According to HSE06@PBE, monoclinic HfGe2Si3N8 in #5 (-3% isotropic strain within the (001) plane) has a calculated min. direct gap of 3.154 eV.

According to DFT-PBEsol, rhombohedral PbZnS2 in #166 has a formation energy per atom of -0.51 eV/atom.

According to DFT (LDA), tetragonal InGaAl2N4 in #111 (-1.6% uniaxial strain parallel to [001]) has a hole effective mass (harmonic mean over directions) of 0.495 m_e.

At the DFT-PBEsol level, cubic Li2NiIn in #216 (biaxially strained by +2.4% in the (111) plane, cell otherwise fixed) shows a mean nearest-neighbor separation of 2.641 Å, a shortest center-to-vertex distance in the Ni coordination polyhedron of 2.633 Å and a d_max from Ni to its first coordination shell of 2.712 Å.

At the DFT (LDA) level, rock-salt lead telluride in #225 (+1.6% isotropic strain within the (111) plane) (remark: doubtful) shows an ε_∞ (isotropic average) of 32.29 and an isotropically averaged refractive index n(λ → ∞) of 5.682. Experimentally, unstrained PbTe (NaCl type, Fm-3m) has an electronic permittivity of 32.8 (300 K). Experimentally, unstrained PbTe (rock-salt, Fm-3m) has a refractive index of 5.65 (near infrared).

At the PET-OMAD-S (machine-learned potential) level, A15 Mo3Al in Pm-3n (-1.2% biaxial strain in the (001) plane) shows an atomic volume of 14.6 Å³ per atom.

According to SCAN, orthorhombic Sn3SiO8 in #25 (remark: doubtful: it includes the strain energy of another functional's geometry) has a formation energy per atom of -2.07 eV/atom.

At the DFT-PBE level, rhombohedral ScY in #166 (cell parameters taken from CeY) (remark: doubtful) shows an electronic DOS in a window of about ±0.2 eV centered on the Fermi energy of 2.023 states/eV per atom.